L10 MnPt (110)/orthorhombic Cu₃Ge (001) interface by r2SCAN+rVV10 -> work of separation 2.85 J/m², shortest distance across 2.44 Å, contact potential -0.11 eV
cubic V₃Ge (100) on a spinel MgIn₂S₄ (100) substrate by r2SCAN+rVV10 with HSE06 band edges (remark: this method failed a lab check: a barrier's change between two metals on one substrate) -> electron barrier 0.31 eV, hole barrier 2.42 eV
pyrochlore Ca₂Nb₂O₇ (110)/cubic TiNiSn (110) junction by r2SCAN+rVV10 with HSE06 band edges -> valence offset (film less substrate) -1.99 eV, conduction offset (film less substrate) 0.34 eV
film of PdSi on Si (111), with Ca segregated at the interface by r2SCAN with HSE06 band edges (remark: this method failed its lab check) -> electron barrier 0.10 eV, hole barrier 1.01 eV
PdCoO2 on InP(001) by r2SCAN -> interface energy -1.77 J/m²
film of PdPb₂ on InP (110) by r2SCAN with HSE06 band edges (remark: this method failed its lab check) -> electron barrier 0.43 eV, hole barrier 0.91 eV
cubic SrZrO₃ (100)/orthorhombic Sr₃Sn₂O₇ (100) interface by r2SCAN+rVV10 -> work of separation 2.83 J/m², shortest distance across 2.09 Å, interface dipole 1.05 eV
hexagonal VB₂ (101̄1)/hexagonal Ru (101̄0) interface by r2SCAN+rVV10 -> work of separation 4.75 J/m², shortest distance across 2.06 Å, contact potential -0.13 eV
film of Ti₂AlC on Ge (001) by r2SCAN -> interface energy 0.02 J/m²
crystalline Ru₃Tc/amorphous ZrO₂ interface, interfacial oxygen 7 nm⁻² by r2SCAN (remark: a learned potential made the glass) -> work function of the parted electrode 6.101 eV, unrelaxed work of separation 1.832 J/m²
Cr (110)/cubic perovskite-type SrVO₃ (110) stack by r2SCAN+rVV10 (remark: the interface didn't stay intact) -> work of separation 2.65 J/m², work of adhesion (at most twice the metal's surface energy) 2.65 J/m², contact angle 99 degrees, spacing 1.23 Å
film of VSn₂ on β-Ga₂O₃ (100) by r2SCAN -> interface energy 1.18 J/m²